| formula | symmetry | system | theory | remark | result | measured |
|---|---|---|---|---|---|---|
| cubic TaIrGe | No. 216 | temperature: 300, grain: 20 | Boltzmann equation in PET-MAD, on a structure that the potential relaxed and DFT didn't | - | mean lattice thermal conductivity in grains of 20 nm at 300 K by the Boltzmann equation in a learned potential 7.05 W/(m K) | - |
| stishovite (silica) | No. 136 | (100) surface | r2SCAN | - | ionization potential 8.92 eV | SiO2 (amorphous): ionisation energy 9.4 eV |
| NaCaCu2H6 | P4/mmm | - | r2SCAN | - | phonon-limited resistivity at 300 K along the best direction in r2SCAN, with any correction for spin-orbit coupling 8.99 μΩ cm | - |
| rhombohedral ScInSe2 | No. 166 | - | HSE06 | - | theoretical band gap 0.48 eV | - |
| monoclinic scandium monocarbide | No. 15 | - | PBEsol | - | volume 12.4 Å³/atom | - |
| tetragonal Zn4H2SCl4 | No. 141 | - | HSE06 | - | volume 23.7 Å³/atom | - |
| 2H-niobium diselenide | No. 194 | - | r2SCAN | - | density 5.91 g/cm³; energy above competing phases -57 meV/atom; cohesive energy 4.84 eV/atom; states at Fermi level 0.29 per eV per atom | density 6480 kg/m³ |
| SiBO3 | R3 | - | r2SCAN | - | density 2.19 g/cm³; energy above competing phases 153 meV/atom; cohesive energy 6.40 eV/atom | - |
| cubic CsAuGe2Cl6 | No. 205 | - | DD-r2SCANH with spin-orbit coupling | - | excess of the least direct gap over the band gap by DD-r2SCANH 0.00 eV | - |
| orthorhombic TlBa3In2O3 | No. 51 | - | r2SCAN | - | magnetic moment 0.00 μB/atom | - |
| orthorhombic BaCaMgTe3 | No. 63 | - | r2SCAN | - | density 4.63 g/cm³; energy above competing phases 30 meV/atom; cohesive energy 3.78 eV/atom | - |
| rhombohedral ScTa3S6 | No. 155 | - | HSE06 | - | theoretical band gap 0.52 eV | - |
| monoclinic Cs6SCl | No. 12 | - | vdW-DF3-opt2 | - | formation energy -0.91 eV/atom | - |
| monoclinic aluminum vanadate | No. 12 | - | r2SCANh | - | theoretical band gap 3.64 eV | - |
| orthorhombic Sr7Ru3O13 | No. 55 | - | r2SCAN | the magnetic order is undecided | largest atomic moment 1.10 μB; magnetisation 0.22 T; size of the spin polarisation at Fermi level 100 %; lead of parallel spins over the best other order 0.0 meV per magnetic atom | - |
| monoclinic Li5Ni4GaTi2O12 | No. 5 | (111) surface | r2SCAN | may be polar | surface energy 1.34 J/m2 | - |
| orthorhombic Ta2O3Cl3 | No. 47 | - | HSE06 | - | formation energy -2.25 eV/atom | - |
| monoclinic Cs2LiBiO3 | No. 11 | - | HSE06 | - | magnetic moment 0.00 μB/atom | - |
| rhombohedral MoOS | No. 160 | - | r2SCAN+rVV10 | - | volume 14.2 Å³/atom | - |
| rhombohedral BeGaBO4 | No. 146 | (02-21) surface | r2SCAN | - | surface energy 1.52 J/m2 | - |
| rhombohedral Ti4VMo3C8 | No. 166 | - | PBEsol | - | formation energy -0.57 eV/atom | - |
| Cu5Te4 | Pmm2 | - | r2SCAN, from the Fermi surface | - | mean plasma frequency 3.99 eV | - |
| orthorhombic Cu6Zn2Al | No. 71 | - | r2SCAN | - | volume 12.2 Å³/atom | - |
| tetragonal Sc2SiSe | No. 141 | - | r2SCAN+rVV10 | - | density 4.02 g/cm³; energy above competing phases 55 meV/atom; cohesive energy 5.33 eV/atom; states at Fermi level 0.16 per eV per atom | - |